According to r²SCAN on r²SCAN+rVV10 geometries, a surface Hf atom (bonded to 6 O, and to Cl of the adsorbate; 3.3 Å below the adsorbate-free surface's top heavy atom) beside intact adsorbed GaCl3 on amorphous HfO2 with a surface OH density of 6.7 nm⁻² (coverage 0.84 per nm²) (remark: one small patch, and a learned potential made the glass; a bond of the surface opens) has a ground-state Bader charge of Hf of 2.60 e and a final-state partial charge on Hf from Bader analysis, including the charge of the core hole of 2.73 e.